{"compound": "tetragonal CuAg2SiTe4", "space_group": "I-4, tetragonal", "method": "r2SCAN+rVV10", "density of states at the Fermi level [per eV per atom]": 0.75}
{"compound": "tetragonal OsMoTa6", "space_group": "I4/mmm, tetragonal", "system": "osmium-189 Mössbauer spectra", "method": "r2SCAN meta-GGA", "Os Mössbauer isomer shift with respect to the ¹⁸⁹Ir source [mm/s]": -1.02}
{"compound": "Ba3SiO", "space_group": "Imma", "method": "r2SCAN+rVV10", "E above hull [meV atom⁻¹]": 0.0, "cohesive energy E_c [eV/atom]": 4.31, "calculated density [g/cm3]": 4.99}
{"compound": "triclinic FeCeSi2", "space_group": "P-1, triclinic", "method": "r2SCAN meta-GGA", "11 component of the elastic stiffness tensor in Voigt notation [GPa]": 210, "12 component of the elastic stiffness tensor in Voigt notation [GPa]": 45.2, "13 component of the elastic stiffness tensor in Voigt notation [GPa]": 43.6, "22 component of the elastic stiffness tensor in Voigt notation [GPa]": 203, "23 component of the elastic stiffness tensor in Voigt notation [GPa]": 29.6, "33 component of the elastic stiffness tensor in Voigt notation [GPa]": 168}
{"compound": "monoclinic Sn3MgBa3", "space_group": "C2/m, monoclinic", "method": "r2SCAN meta-GGA", "44 component of the elastic stiffness tensor in Voigt notation [GPa]": 28.7, "55 component of the elastic stiffness tensor in Voigt notation [GPa]": 17.8, "66 component of the elastic stiffness tensor in Voigt notation [GPa]": 19.7, "15 component of the elastic stiffness tensor in Voigt notation [GPa]": -2.2, "25 component of the elastic stiffness tensor in Voigt notation [GPa]": 0.8, "35 component of the elastic stiffness tensor in Voigt notation [GPa]": -0.9}
{"compound": "triclinic CrPdF6", "space_group": "P-1, triclinic", "method": "r2SCAN+U", "24 component of the elastic stiffness tensor in Voigt notation [GPa]": -25.5, "25 component of the elastic stiffness tensor in Voigt notation [GPa]": 9.3, "26 component of the elastic stiffness tensor in Voigt notation [GPa]": -4.3, "34 component of the elastic stiffness tensor in Voigt notation [GPa]": 6.9, "35 component of the elastic stiffness tensor in Voigt notation [GPa]": -6.7, "36 component of the elastic stiffness tensor in Voigt notation [GPa]": -5.5}
{"compound": "trigonal TiInNaCl6", "space_group": "P312, trigonal", "method": "r2SCAN+U+rVV10", "mean atomic volume [Å³ per atom]": 27.1}
{"compound": "trigonal SrSbTeO6", "space_group": "P-31c, trigonal", "method": "r2SCAN meta-GGA", "in-plane electron effective mass m*_ab [m₀]": 0.88, "c-axis electron effective mass [m₀]": 5.2}